Calculated properties

[r2SCAN with HSE06 band edges] TiSi2 on GaAs(110) (remark: this method failed a lab check: a barrier's change between two contacts on one III–V crystal; this method failed a lab check: a barrier's change between two nitrides or other such compounds on Si or Ge): electron barrier = 0.57 eV, hole barrier = 0.65 eV; vs experiment: TiSi2 on GaAs: Schottky barrier for electrons 0.76 eV (after RTA, ideality factor 1.09)
[HSE06 + spin-orbit coupling] interface of Ge0.09375Si0.90625 with Ge0.875Si0.125 on a (001) Si0.75Ge0.25 substrate: electron barrier from the first layer into the second = 0.415 eV, hole barrier from the first layer into the second = -0.746 eV, calculated first layer's gap = 0.986 eV, calculated second layer's gap = 0.654 eV
[r2SCAN+rVV10] Ba3SnO(110) on Ti3B4(001): work of separation = 0.96 J/m², shortest distance across = 2.70 Å, contact potential = -2.13 eV
[r2SCAN+rVV10 with HSE06 band edges] MoSSe monolayer (S side down)/Sn(101) interface (remark: this method failed a lab check: a barrier's change between two contacts, against spectra): electron barrier = 0.395 eV, hole barrier = 1.552 eV
[r2SCAN+rVV10 with HSE06 band edges] Ti5Si4(001) on ZnSiAs2(110) (remark: this method failed a lab check: a barrier's change between two metals on one substrate): electron barrier = 1.00 eV, hole barrier = 0.69 eV
[r2SCAN with hybrid band edges] amorphous La0.7B0.3O1.29N0.14 on GaN (remark: a learned potential made the glass; this method failed a lab check: barrier for electrons): electron barrier = 1.834 eV
[r2SCAN+rVV10] NiSi(001) on CoGa(110): work of separation = 3.01 J/m², shortest distance across = 2.26 Å, contact potential = -0.44 eV
[r2SCAN+rVV10 with HSE06 band edges] film of CdTe(110) on Er2O2Se(0001) (remark: 4f levels left out): valence offset (film less substrate) = -0.24 eV, conduction offset (film less substrate) = -1.92 eV
[r2SCAN with hybrid band edges] 4H-SiC–amorphous Hf0.8Ta0.2O1.28N0.55 interface (remark: a learned potential made the glass; this method failed a lab check: barrier for electrons): electron barrier = -0.095 eV
[r2SCAN+rVV10] Ag(001) on an AlF3(01−12) substrate: spacing = 2.12 Å
[r2SCAN+rVV10] Ag(111) on Ca3VN3(010) (remark: this method failed a lab check: work of separation): work of separation = 1.05 J/m²
[DFT-r2SCAN] MgB2 on 3C-SiC(110): interface energy = 2.64 J/m²
[r2SCAN+rVV10 with HSE06 band edges] monolayer h-BN on NbSe2: electron barrier = 4.577 eV, hole barrier = 1.044 eV
[dielectric-dependent PBE0] GaN–amorphous Hf0.8B0.2O1.16N0.5 interface (remark: a learned potential made the glass): calculated insulator gap = 4.569 eV
[r2SCAN+rVV10 with HSE06 band edges] Nb(110) on a PbO(001) substrate: electron barrier = 0.57 eV
[DFT-r2SCAN] As_Ge at the NiGe(212)/Ge(001) interface, 1.55×10¹⁴/cm² (remark: the Fermi level reaches a band edge; an idealized interface; this method failed its lab check): electron barrier = 0.25 eV, hole barrier = 0.11 eV
[r2SCAN+rVV10] YB6(110) on BaSrTi2O6(100) [perovskite (110)] (remark: this method failed a lab check: work of separation): work of separation = 2.16 J/m²
[a dielectric-dependent hybrid + spin-orbit coupling] interface of SrZrO3 with Bi0.5La0.5InO3 on a (001) KTaO3 substrate: hole barrier from the first layer into the second = -1.286 eV, calculated first layer's gap = 5.897 eV, calculated second layer's gap = 4.017 eV
[DFT-r2SCAN] amorphous SiO2/predominantly crystalline HfO2 with an oxide layer of 50% gadolinium and 50% phosphorus (remark: a learned potential made the glass): threshold shift = -0.364 V, added thickness = 3.275 Å, energy per cation from its crystalline oxide = -0.752 eV
[r2SCAN+rVV10 with HSE06 band edges] film of YAlO3(110) on La2Si2O7(001): valence offset (film less substrate) = 0.36 eV, conduction offset (film less substrate) = 0.77 eV
[r2SCAN+rVV10 with HSE06 band edges] P3121 Te(10-10) on I4/mcm SrS2(112): valence offset (film less substrate) = 0.17 eV, conduction offset (film less substrate) = -1.80 eV
[r2SCAN+rVV10] I-4 Ni3P(100) on Fm-3m ScN(100) (remark: this method failed a lab check: work of separation): work of separation = 2.37 J/m²
[r2SCAN+rVV10] Sb(0001) on cubic GeTe(111): shortest distance across = 3.08 Å, interface dipole = -0.27 eV
[a dielectric-dependent hybrid + spin-orbit coupling] interface of La0.5Bi0.5Sc0.25Lu0.75O3 with SrSn0.25Zr0.75O3 on a (001) SrSn0.25Zr0.75O3 substrate (remark: this method failed a lab check: barrier for electrons): electron barrier from the first layer into the second = 1.110 eV
[DFT-r2SCAN] S_Si at the C54-TiSi2(311)/Si(111) interface, 1.3×10¹⁴/cm² (remark: the contact is strongly strained; a lone dopant may differ; an idealized interface; this method failed its lab check): energy relative to the main interface site (in place of Si, in the interior of C54-TiSi2) = 0.68 eV
[r2SCAN+rVV10] ZrGe2(021) on HfN(100): work of separation = 1.87 J/m², shortest distance across = 2.52 Å, contact potential = 2.64 eV
[r2SCAN+rVV10 with HSE06 band edges] film of Rb2P3(011) on K2HgO2(001): valence offset (film less substrate) = 1.46 eV, conduction offset (film less substrate) = -0.47 eV
[r2SCAN+rVV10] Cr(110) on CuTe(001): work of separation = 1.79 J/m², shortest distance across = 2.64 Å, contact potential = 0.16 eV
[r2SCAN+rVV10 with HSE06 band edges] P31c Si3N4(10-10) on I-42m Zr3GeO8(101): valence offset (film less substrate) = 1.29 eV, conduction offset (film less substrate) = 1.72 eV
[r2SCAN+rVV10 with HSE06 band edges] film of CuInS2(101) on AgAlS2(101), coincidence cell 2 (remark: this method missed its lab check): valence offset (film less substrate) = 0.83 eV, conduction offset (film less substrate) = -1.18 eV
[dielectric-dependent PBE0] 4H-SiC–amorphous Ti0.6Tb0.4O1.8 interface (remark: a learned potential made the glass; 4f levels left out): calculated insulator gap = 5.146 eV
[r2SCAN+rVV10] AuZn(110) on Zn2PN3(100): shortest distance across = 2.01 Å, interface dipole = 0.78 eV